Formula; Space group; Case; Method; Result; experiment
La2H3Se; P-3m1; compare: mixture; LDA; DFT-LDA bandgap E_g 0.00 eV; -
strontium disilicide (SrSi2); P63/mmc; -; r²SCAN; "mass per unit volume 3.44 g/cm3; decomposition energy (negative if stable) 38 meV atom⁻¹; E_coh per atom 4.10 eV atom⁻¹; D(E_F) 0.28 per eV per atom"; SrSi2 (phase not stated): density = 3.35 g/cm³ (cubic)
SrFeScO4; P-1; -; r2SCAN+U+rVV10; heat of formation -2.90 eV atom⁻¹; -
NaBa2Ag6; P6/mmm; -; r²SCAN; "modulus of rigidity (G) 15 GPa; elastic modulus 40 GPa"; -
RbInO; C2/m; -; vdW-DF3-opt2; heat of formation -1.21 eV atom⁻¹; -
ScVPd2Sn2; I-42d; -; r²SCAN; "mass per unit volume 7.60 g/cm3; E_coh per atom 4.44 eV atom⁻¹"; -
Cs3FeO5; I4/mcm; -; r2SCAN+U; mean atomic volume 21.7 A^3/atom; -
CsTl2Bi3Te6; P-3m1; -; r2SCAN+rVV10; net magnetization 0.00 μB per atom; -
TaOsSi; Ima2; -; PBE; mean atomic volume 14.9 A^3/atom; -
KAcSn2O6; I-42m; -; mBJ; calculated minimum direct gap minus fundamental gap with the modified Becke–Johnson potential 0.05 eV; -
SrLaNiRuO6; R3; -; r2SCAN+U; "mass per unit volume 6.60 g/cm3; decomposition energy (negative if stable) -25 meV atom⁻¹"; -
La2YI3; P6322; -; r2SCAN+rVV10; heat of formation -1.16 eV atom⁻¹; -